Calculated properties

Ca and Si co-doped wurtzite AlN (16.7% and 16.7% of cation sites, respectively), (0001) layer under equibiaxial strain of +3%, one Al32Ca8Si8N48 special quasi-random cell, domain-wall-free polarity inversion through the h-BN-like layered structure / r2SCAN meta-GGA (remark: the same calculation in r2SCAN+rVV10 missed its lab check; real films switch at far lower fields) / intrinsic coercive field from the maximum slope of the switching path, forward: 31.4 MV/cm / intrinsic coercive field for backward switching, from the steepest slope of the energy path: 31.7 MV/cm
NH2/NH-terminated β-Si3N4(0001) (6.0 and 6.0 nm⁻², respectively), reaction N-W(NtBu)2(NMe2)* + N2H4 → N-W(NtBu)2(NHNH2)* + HNMe2 (co-reactant's ligand exchange; following N-H* + W(NtBu)2(NMe2)2 → N-W(NtBu)2(NMe2)* + HNMe2; the grafted W is bonded to one NH of the surface), in-plane supercell area of 1.50 nm² / transition-state theory on HSE06-D3(BJ)//r2SCAN+rVV10 (remark: r2SCAN+rVV10 missed its lab check on barriers) / base-10 logarithm of the forward reaction rate constant (s⁻¹) from the adsorbed complex at 100 °C: -1.5 / base-10 logarithm of the forward reaction rate constant (s⁻¹) from the adsorbed complex at 200 °C: 1.4 / base-10 logarithm of the forward reaction rate constant (s⁻¹) from the adsorbed complex at 300 °C: 3.3 / base-10 logarithm of the forward reaction rate constant (s⁻¹) from the adsorbed complex at 400 °C: 4.7
Br/D0_23-ZrAl3(110) (Al-terminated), with Br as atoms, in-plane cell area 1.47 nm² / rev-vdW-DF2 / surface work function at 9.5 adsorbates/nm²: 4.92 eV / average Bader charge per adsorbate at a coverage of 9.5 nm⁻²: -0.74 e / surface work function at 10.2 adsorbates/nm²: 4.77 eV / average Bader charge per adsorbate at a coverage of 10.2 nm⁻²: -0.75 e
tetragonal zirconium silicate (I41/amd), F incorporated on the O sublattice paired with an O vacancy defect, charge -2, spin 1/2, about Cs symmetry, nucleus: O with 1 Si at 1.62 Å and 2 Zr at 2.13 to 2.26 Å, 3.88 Å from the atom with the most spin, mean of 2 alike / HSE06 hybrid DFT / ¹⁷O isotropic hyperfine coupling constant: -9.24 MHz / anisotropic ¹⁷O hyperfine coupling constant b (A∥ = a + 2b): -1.33 MHz / Voronoi spin population of the atom: 0.020 electrons / s-projected spin magnetization within the atom's PAW sphere: 0.001 electrons / p contribution to the site's PAW-sphere spin magnetisation: 0.005 electrons
In-Ga-Zn oxide (amorphous, 1:4:1 metal atomic ratio), Zn atom (neighbours O at 1.92, 1.92, 1.97 and 1.99 Å; nearest metal Ga at 3.10 Å; 3.15 Å from the defect) at interstitial H (charge +1; as a hydroxyl; nearest metals Ga at 2.3 Å, In at 2.8 Å, Ga at 3.0 Å, Zn at 3.1 Å and Ga at 3.2 Å) / HSE06 ΔSCF on r2SCAN geometries (remark: not checked against measurements; a learned potential made the glass; includes a lasting rearrangement of the glass; without the cell's charged background, about 0.2 eV higher per unit of positive charge) / Zn 2p core-level shift (CLS) from the mean Zn binding energy in the pristine film: -0.27 eV
amorphous InGaZnO4 (cooled at 270 K/ps), O atom (bonded to 2 In and 1 Ga; to 2 In, 1 Ga and 1 Zn without the defect; 2.64 Å from the defect) at an O vacancy with one H 3.0 Å away (charge -1; as H on metal; the missing O was bonded to 1 In, 1 Ga and 1 Zn; the metals nearest to the vacant site are Zn at 1.6 Å, In at 2.0 Å, Ga at 2.5 Å, Zn at 3.1 Å and Zn at 3.5 Å) / LAK on r2SCAN geometries (remark: such values missed their lab check; a learned potential made the glass; it may ionize in a larger cell; metals trap two of the electrons, and in HSE06 such forms are almost never as stable as charge +1; includes a lasting rearrangement of the glass) / C_Q (e²qQ/h) of ¹⁷O: -2.52 MHz
near-interface W_Hf in an a-HfO2/a-SiO2 stack, 0.3 Å deep in the a-HfO2 layer measured from interface 2, bonded to 7 O / HSE06 hybrid DFT (remark: one site in one model; not converged with the cell's size; this method missed its lab check; includes rebonding) / vertical charge transition level above the VBM of amorphous HfO2 (charge +1 → 0): 4.81 eV / Franck-Condon shift in the final state of the +1 → 0 charge transition: 1.57 eV / vertical charge transition level above the VBM of amorphous HfO2 (charge 0 → +1): 1.88 eV / Franck-Condon shift in the final state of the 0 → +1 charge transition: 1.37 eV / configuration coordinate displacement ΔQ for the +1/0 transition: 15.5 amu^½ Å
overall reaction HfF4(g) + 3 SiH3CH3(g) = HfSi(s) + 2 SiF2(g) + 3 H2(g) + 3 CH4(g) / RPBE//rev-vdW-DF2 (remark: this method missed its lab check, putting depositions too far uphill) / electronic energy of reaction: 2.14 eV / free energy change of the reaction at 200 °C, 1 bar of each gas: -0.04 eV / free energy change of the reaction at 300 °C, 1 bar of each gas: -0.49 eV / free energy change of the reaction at 400 °C, 1 bar of each gas: -0.93 eV
Ru(0001) with no preadsorbed species, band of the C-H stretch of CH bonded to two C and N (2 modes per cell) at the reacting site after the step SiH3(NiPr2) → SiH3* + NiPr2*, in-plane cell area of 1.0 nm² / DFT (PBEsol) (remark: the product may have lower forms) / mean bond length ⟨r⟩ of the stretching bonds: 1.137 Å
amorphous In-Zn-O with In:Zn = 1:5, Zn atom (bonded to 3 O and 1 H; to 4 O without the defect; 1.69 Å from the defect) at an O vacancy holding two H (charge +2; as one H on metal and a hydroxyl; the missing O was bonded to 4 Zn; nearest metals Zn at 1.9 Å, Zn at 2.0 Å, Zn at 2.2 Å, Zn at 2.4 Å and Zn at 2.7 Å) / r2SCAN meta-GGA (remark: such values missed their lab check; a learned potential made the glass) / ⁶⁷Zn quadrupole coupling constant (C_Q): 8.9 MHz / asymmetry parameter of the nuclear quadrupole interaction: 0.86
clean Si(001)-2×1 with +3.0% in-plane biaxial strain, neutral Bi atom on Si's site, A = 2.51 nm² per surface cell / rev-vdW-DF2//r2SCAN+rVV10 (remark: r2SCAN+rVV10 missed its lab check; a bare dimer is flat rather than buckled in some state; on this stretched face a flat dimer may be lower; the reference has a trapped carrier, so it depends on that one's depth) / segregation energy to the 2nd atomic layer from the 9th (negative = energetically favored): -0.65 eV / E(layer 3, between dimer rows) − E(layer 9): -0.49 eV / energy change on moving the atom from the ninth to the fourth layer, between dimer rows: -0.43 eV / ΔE(9→6), negative when favorable: -0.12 eV
AlP (F-43m) with Se on 6.25% of the P sites (1.5×10²¹ cm⁻³), periodic array of neutral dopants, at the undoped r2SCAN lattice, no spin-orbit coupling / LAK on r2SCAN geometries (remark: the same calculation in HSE06 missed its lab check) / calculated ΔEg on doping (host-like band edges): 0.043 eV
saturated AlN(10-10) with one Al–NH2 bond per topmost Al and one N–H bond per topmost N, band of the antisymmetric Al-N stretch of NH bonded to three Al (one mode per cell) at the reacting site after the step N-H* + HfCl4 → N-HfCl3* + HCl, in-plane cell area of 0.9 nm² / HSE06-D3(BJ) (remark: not checked against measurements; this method's intensities are noisy here, and weak ones by twofold or more; the product may have lower forms; less sure, as it couples to atoms that were held) / IR intensity per cell with the field normal to the surface: 0.2 km/mol
Mg monomer at a close-packed step on Ta(110) / transition-state theory on r2SCAN+rVV10 with PBEsol's prefactor (remark: this method missed its lab check on barriers; the program warned about an electronic state; the slab's magnetism may be an artefact) / terrace hopping rate per path at 25 °C: 2.2e+10 s⁻¹ / terrace hopping rate per path at 100 °C: 5.2e+10 s⁻¹
amorphous Ga-Zn oxide (Ga:Zn = 5:1), 14 O atoms (those within 4 Å of the defect) at an O vacancy holding one H (charge +1; as H on metal; the missing O was bonded to 3 Ga; nearest metals Ga at 1.8 Å, Ga at 2.1 Å, Ga at 2.9 Å, Ga at 3.1 Å and Ga at 3.7 Å) / r2SCAN meta-GGA (remark: not checked against measurements; a learned potential made the glass; includes a lasting rearrangement of the glass; without the cell's charged background, about 0.2 eV higher per unit of positive charge) / site-averaged initial-state O 1s CLBE shift relative to the same sites without the defect: 0.01 eV
alpha-quartz SiO2 (P3221), Ge on Si's site next to interstitial Cu, charge +2, spin 1/2, about C1 symmetry, nucleus: O with 2 Si at 1.63 to 1.66 Å, 2.46 Å from the atom with the most spin / PBEsol on HSE06 geometries / ¹⁷O isotropic hyperfine coupling constant: -12.8 MHz / anisotropic ¹⁷O hyperfine coupling constant b (A∥ = a + 2b): -4.42 MHz / ¹⁷O CQ: -4.50 MHz / Voronoi spin population of the atom: 0.024 electrons
Mg-for-Ni substitution at the (011) twin boundary of MnP-structure NiSi, 1.51 solute atoms/nm² / PBEsol + Landauer transport (remark: the same calculation in r2SCAN missed its lab check on pure metals' clean boundaries; may not be converged) / excess specific resistance relative to the clean boundary: -0.070 fΩ m² / specific resistance (resistance × area): 1.71 fΩ m² / average probability of electron reflection: 49.4 % / Landauer G/A: 0.2886 ×10¹⁵ S/m²
cubic gallium antimonide (F-43m), stretched along [111] with all other stress components relaxed to a constant 8 GPa hydrostatic pressure, stress and strain in excess of their hydrostatic values / r2SCAN meta-GGA / smallest gallium–antimony separation at maximum stress between atoms that were neighbours at zero strain: 2.61 Å / length of the longest original Ga–Sb bond at the stress maximum: 2.87 Å
uncoated beta-Ga2O3(010), ordered monolayer of the amine C6H7N (R-NH2 → RNH2*, R = phenyl), 2.91 molecules per square nanometre, with 2 in the computational cell / optB88-vdW on rev-vdW-DF2 geometries (remark: not checked against measurements; the uncoated surface has a lower, rebuilt form) / monolayer formation energy per molecule from the uncoated substrate and the vapor (negative values favorable): -1.95 eV
surface-fluorinated monoclinic HfO2(001) bearing 7.6 bridging fluorine atoms per square nanometer, Cl atom (bonded to Hf of the surface) of reacted SiCl4 (split into Cl3Si (on Hf and O) and Cl (on Hf)), 0.95 nm⁻² coverage / r2SCAN+rVV10 (remark: one of several forms of this termination; the surface is metastable, as it has a lower form; other products may be lower) / adsorbate–substrate bond distance d(Cl–Hf): 2.42 Å / height above the topmost non-hydrogen atom of the adsorbate-free surface: 1.2 Å
perovskite SrTiO3 with 4 Ca for Sr and 4 Hf for Ti in 8 formula units, one quasi-random cell, stress-free, space group P1, pseudocubic axes a ≤ b ≤ c / PBEsol on r2SCAN+rVV10 geometries (remark: not checked against measurements) / average Born effective charge of Ti along the a axis: 6.42 e / site-averaged b-axis Born effective charge of titanium: 6.01 e / average dynamical effective charge of titanium in the c direction: 6.00 e / average Born effective charge of Hf along the a axis: 6.00 e / site-averaged b-axis Born effective charge of hafnium: 6.01 e / average dynamical effective charge of hafnium in the c direction: 5.99 e
amorphous In-Zn-O with In:Zn = 1:1, In atom (bonded to 4 O; 4.00 Å from the defect) at interstitial H (charge -1; as a hydroxyl; nearest metals In at 2.5 Å, In at 2.5 Å, In at 2.7 Å, Zn at 2.8 Å and In at 2.9 Å) / LAK on r2SCAN geometries (remark: such values missed their lab check, which had only other elements; a learned potential made the glass; it may ionize in a larger cell; metals trap two of the electrons, and in HSE06 such forms are almost never as stable as charge +1) / ¹¹⁵In quadrupole coupling C_Q (eQV_zz/h): -280 MHz
chlorinated α-Al2O3(0001), with 5.1 terminal Cl and 5.1 bridging OH per nm², reaction O-H* + GaMe3 → O-GaMe2* + CH4 (first ligand exchange), 1.37 nm² cell / ωB97M-V//r2SCAN+rVV10 (remark: not checked against measurements) / precursor-state adsorption energy before reaction (negative = bound): -0.47 eV
In-Ga-Zn oxide (amorphous, 2:1:3 metal atomic ratio), O atom (neighbours Zn at 1.93 Å (which has 4 O), Zn at 2.01 Å (3 O), Zn at 2.07 Å (4 O), In at 2.21 Å (6 O); 3.2 Å from the defect) at interstitial H (charge -1; as H on metal; nearest metals Zn at 1.7 Å, Zn at 1.9 Å, Zn at 2.5 Å, Zn at 2.8 Å and Zn at 3.1 Å) / LAK on r2SCAN geometries (remark: such values missed their lab check; a learned potential made the glass; usually not the lowest form at this charge; includes a lasting rearrangement of the glass) / C_Q (e²qQ/h) of ¹⁷O: 2.37 MHz / asymmetry parameter of the nuclear quadrupole interaction: 0.64